Simulation summary

DFT-PBEsol gives Mg$_{3}$Sn$_{3}$S$_{4}$Se$_{2}$ (P3m1, trigonal) a bulk modulus B of 63 GPa.
SevenNet-0 (machine-learned potential) predicts that Sr$_{2}$LuBiO$_{6}$ (C2/m, monoclinic) has a bulk modulus B of 116 GPa.
DFT-PBEsol predicts that Cs$_{2}$CdSe$_{2}$ (Ibam, orthorhombic) has a bulk modulus B of 19 GPa.
MACE-MPA-0 (machine-learned potential) gives ScTiNi$_{4}$Al$_{2}$ (P4/mmm, tetragonal) a bulk modulus B of 140 GPa.
DFT-PBEsol predicts that Au$_{3}$Cd$_{2}$ (I4/mmm, tetragonal) (remark: doubtful: it relaxed to a cell whose proportions differ from the given one's by over 8%) has a bulk modulus B of 127 GPa.
MACE-MPA-0 (machine-learned potential) predicts that SrBO$_{3}$ (P1, triclinic) has a bulk modulus B of 57 GPa.
PET-OMat-S (machine-learned potential) gives HfAu$_{6}$Ga (P4/mmm, tetragonal) (remark: doubtful: it relaxed to a cell whose proportions differ from the given one's by over 8%) a bulk modulus B of 112 GPa.
DFT-r2SCAN gives Sc$_{6}$Co$_{3}$IrSn$_{2}$ (I4mm, tetragonal) (remark: doubtful: it relaxed to a cell whose proportions differ from the given one's by over 8%) a bulk modulus B of 99 GPa.